Simulation summary

With HSE06-D3(BJ), we obtain for the band of the free N-H stretch of hydrogen-bonded NH2 bonded to Al (one mode per cell) at the reacting site after the step N-H* + HfCl4 → N-HfCl3* + HCl on NH2/H-terminated AlN(10-10) (one NH2 on each surface Al, one H on each surface N) (0.9 nm² surface cell) (remark: the product may have lower forms) a d_avg of the bonds involved in the stretching mode of 1.008 Å.

Calculations on the (100) surface of TiSi [Pnma] (outer planes as cut: Si/Si/Ti/Ti at depths of 0.0/0.6/1.4/2.4 Å, axes: 6.5 × 3.6 × 5.0 Å) with RPBE//rev-vdW-DF2 (remark: not checked against measurements) yield a specific surface energy (at mid-range chemical potentials) of 1.88 J/m².

With r²SCAN+rVV10, we obtain for a parallel bilayer of MoS2 in AbA BcB stacking (under a vertical pressure of 8 GPa, sites lettered from the bottom, anions in capitals) (remark: not checked against measurements) a vertical distance between the nearest atomic planes of adjacent layers of 2.598 Å, a potential step ΔV (upper minus lower vacuum) of -138.4 mV, an interlayer shear phonon frequency with the layers treated as rigid of 40.6 cm^-1, a rigid-layer LBM frequency of 71.8 cm^-1, an energy separation of the two uppermost valence bands at the K point of 157 meV and a V_top − V_bottom (mean electrostatic potential at each layer's atoms) of -134.6 mV.

Calculations on the gas-phase reaction SiCl2(NHMe2) → SiCl2 + HNMe2 with ωB97M-V//PBE0-D3(BJ) (remark: not checked against measurements) yield a bond dissociation enthalpy, ΔH_298 of 115.9 kJ mol⁻¹, a Gibbs free energy of reaction at 298 K and 1 bar of 65 kJ mol⁻¹, a Gibbs free energy of reaction at 500 K and 1 bar of 30 kJ mol⁻¹ and a Gibbs free energy of reaction at 700 K and 1 bar of -4 kJ mol⁻¹.

Calculations on tetrakis(dimethylamido)hafnium adsorbed on a full inhibitor layer of bis(dimethylamino)dimethylsilane (bound by SiMe2(NMe2)2 + H* → SiC4H12N* + C2H7N; 2.3 per nm²) on m-ZrO2(-111) hydroxylated with 4.5 bridging OH nm⁻² (cell footprint 1.33 nm², gas pressure set to 10 Pa) with transition-state theory on optB88-vdW//r²SCAN+rVV10 (remark: not checked against measurements; the reference layer relaxed to a lower form; with estimated vibrations) yield a log10(equilibrium coverage) of the molecularly adsorbed species at 250 °C, as a fraction of sites and with reactions neglected of -8.8.

Calculations on an O atom (bonded to 3 Ga at 1.84 to 1.98 Å) in amorphous ternary oxide containing indium and gallium in a mole ratio of 1 to 2 (defect-free, melt-quenched sample 1) with HSE06 on r²SCAN geometries (remark: such values missed their lab check; a learned potential made the glass) yield a ¹⁷O quadrupole coupling C_Q (eQV_zz/h) of 4.12 MHz.

With r²SCAN, we obtain for NiAl [Pm-3m] (in shear on (110) along [1-11], other stresses relaxed) an energy increase ΔE relative to the unsheared crystal at 21% shear strain of 66.7 meV atom⁻¹, an energy increase ΔE relative to the unsheared crystal at 24.5% shear strain of 86.2 meV atom⁻¹, an energy increase ΔE relative to the unsheared crystal at 28% shear strain of 107.1 meV atom⁻¹, an energy increase ΔE relative to the unsheared crystal at 28.9% shear strain of 112.8 meV atom⁻¹, an energy increase ΔE relative to the unsheared crystal at 29.8% shear strain of 118.4 meV atom⁻¹ and an energy increase ΔE relative to the unsheared crystal at 31.5% shear strain of 129.6 meV atom⁻¹.

With HISS, we obtain for a silicon divacancy (V_{Si}–V_{Si}) in 4H-silicon carbide (on two quasi-cubic Si lattice sites, total spin moment 2 μB in the 0 charge state and 3 μB in the -1 charge state) (remark: the same atoms are lower as another defect; the spin is unsure; may be a broken-symmetry spin state) a ΔQ in the one-dimensional configuration coordinate diagram (0/-1) of 1.16 amu^½ Å and a largest single-atom relaxation between charge states 0 and -1 of 0.11 Å.

Calculations on Y-substituted polar orthorhombic Hf0.5Zr0.5O2 with Y on 6.25% of cation sites and 1.56% of the O sites vacant to compensate it (+2% biaxially strained (111) film, disorder represented by a single Hf15Zr15Y2O63 SQS, concerted polarization flip via Pbcm as the oxygens pass between cations from one side of their plane to the other) with PBEsol (remark: not checked against measurements) yield a polarization switching barrier of 159.9 meV per formula unit, an energy of the switched state referenced to the as-built state, dopants staying on the same sites of -3.1 meV per formula unit and a spontaneous polarization P_s (half the switched charge along c) of 69.7 μC/cm2.

With rev-vdW-DF2, we obtain for W-site La in free-standing 2H-WS2 single layer (remark: such values missed their lab check) a (0/+) donor level above the valence band of -0.10 eV, a (0/+) donor level below the conduction band of 1.97 eV, a defect level ε(+1/0) with respect to the vacuum level of -6.03 eV, a (-/0) acceptor level above the valence band of 0.72 eV, a (-/0) acceptor level below the conduction band of 1.14 eV and a defect level ε(0/-1) with respect to the vacuum level of -5.21 eV.

Calculations on SiHN(C(CH3)(NCH3))(CH3) adsorbed on Rh(111) with rev-vdW-DF2 (remark: this method missed its lab check; some starts fell apart, so it may be short-lived) yield a ΔE_form (ref. CH4(g), NH3(g), SiH4(g), H2(g)) of 1.22 eV.

Calculations on the reaction BuSH → SBu* + H* (by S-H scission; BuSH = butanethiol) on bare NiSi(010), in the setting Pnma, whose b is the shortest axis (1.13 nm² cell, gas at 10 Pa) with transition-state theory on r²SCAN+rVV10 (remark: this method missed its lab check on sticking probabilities; the slab has a lower form) yield a log10 of the pre-exponential factor for the reaction from the adsorbed state in s⁻¹ at 250 °C of 12.7, a log10(k/s⁻¹) from the adsorbed state at 250 °C of 12.8, a log10 of the backward rate constant (s⁻¹) at 250 °C of 2.0 and a log10 of the reaction probability per impingement at T = 250 °C of 0.0.